Computed values

| Crystal | System | Theory | Remark | Site-averaged Zn 1s binding energy shift ΔE$_B$ neglecting final-state effects for the 7 atoms with a first coordination shell of 4 O, relative to the overall Zn average [eV] | Site-averaged Zn 1s binding energy shift ΔE$_B$ neglecting final-state effects for the 5 atoms with a first coordination shell of 5 O, relative to the overall Zn average [eV] |
|---|---|---|---|---|---|
| amorphous 2:3:1 indium-gallium-zinc oxide | 12 Zn atoms, quenched structure 7, no defects | DFT (r2SCAN) | not checked against measurements; a learned potential made the glass | -0.03 | 0.04 |